At the r2SCAN+rVV10 level, Cs3Bi2I6Cl3 (P-3m1) shows a ρ of 4.78 g/cm3, an energy relative to competing phases of 14 meV/atom and an atomisation energy per atom of 2.74 eV per atom.
At the r2SCAN meta-GGA level, orthorhombic InAg4 (Pnma) shows a ρ of 9.95 g/cm3, an energy relative to competing phases of 21 meV/atom, an atomisation energy per atom of 2.80 eV per atom and a density of states at the Fermi level of 0.30 per eV per atom.
At the the study of a defect (r2SCAN+rVV10, against HSE06's band edges) level, magnesium in an interstitial position in tetragonal Sn2ZnCdSb4 (I-4) shows a formation energy of the defect with the Fermi level at mid-gap, under growth conditions that favour it of 1.31 eV and an interstitial E_f at EF = Eg/2 (elemental chemical potential) of 0.53 eV.
At the the Bethe-Salpeter equation (on r2SCAN's bands, from HSE06's gap) level, monoclinic GaCsS3 (P2_1/c) (gap: HSE06) shows an energy of the lowest optically active exciton (with Eg from HSE06) of 2.86 eV.
At the r2SCAN meta-GGA level, rhombohedral AlTi (R-3m) shows an average volume per atom of 16.8 Å³/atom.
At the r2SCAN meta-GGA level, a (121)-oriented surface of tetragonal SnZn2SiP4 (I-4) shows a surface energy γ of 0.94 J/m^2.
At the the study of a defect in HSE06 (with r2SCAN's lattice and size correction) level, antisite beryllium on the silicon sublattice in tetragonal Be2GeSiN4 (I-4) shows an EC − ED (HSE06) of 3.87 eV, a HSE06 acceptor ionisation energy of the defect, measured from the top of the valence band of 1.32 eV and an ionisation energy of the defect's deepest level with respect to the nearer band edge (HSE06) of 1.63 eV.
According to r2SCAN meta-GGA, the (10-10) surface of Ti4ZnC3 (P63/mmc) has a work function of 3.57 eV.
According to r2SCAN+rVV10, SrZn2As2 (P-3m1) has a ρ of 5.55 g/cm3, an energy relative to competing phases of -91 meV/atom and an atomisation energy per atom of 3.09 eV per atom.
At the r2SCAN meta-GGA level, tetragonal PdHf2Sb3 (P-4m2) shows a shear modulus of 39 GPa and an elastic modulus of 104 GPa.
At the HSE06 hybrid DFT level, orthorhombic GaNaK2P2 (Ibam) shows an E_form of -0.53 eV per atom.
At the r2SCAN meta-GGA level, Cd5Se4S (P3m1) shows a shear modulus of 15 GPa and an elastic modulus of 42 GPa.
At the r2SCAN meta-GGA level, the (10-1) surface of Sr2Zn2As3 (C2/m) shows a surface energy γ of 0.61 J/m^2.
According to r2SCAN+rVV10, orthorhombic Sc2Se3 (Fddd) has a bulk elastic modulus of 54 GPa.
According to G0W0 from r2SCAN, monoclinic TaAlO4 (C2/m) has a one-shot GW band gap of 6.76 eV.
At the r2SCAN meta-GGA level, a (110)-oriented surface of double perovskite MoMnBa2O6 (Fm-3m) shows a surface energy γ of 0.90 J/m^2.
At the HSE06 hybrid DFT level, rhombohedral Sc2CaTe4 (R-3m) shows a computed band gap of 1.57 eV.
According to HSE06 hybrid DFT, Li2Se2 (P-1) has an average volume per atom of 21.0 Å³/atom.
At the r2SCAN meta-GGA level, a (331)-oriented surface of cubic InAg2Y (Fm-3m) shows a surface energy γ of 1.19 J/m^2.
At the r2SCAN+rVV10 level, a (201)-oriented surface of monoclinic Zr4YN4 (C2/m) shows a work function of 3.00 eV.
At the r2SCANh level, monoclinic Rh8Ag7LiS16 (Cm) shows an E_form of -0.58 eV per atom.
According to r2SCAN meta-GGA, orthorhombic Y8Si11 (Imm2) has a bulk elastic modulus of 91 GPa.
According to r2SCAN meta-GGA, TiPo (P63/mmc) has an E_form of -0.39 eV per atom.
At the r2SCAN meta-GGA level, tetragonal FeLaGeH (P4/nmm) shows a magnetic moment of 0.00 μ_B/atom.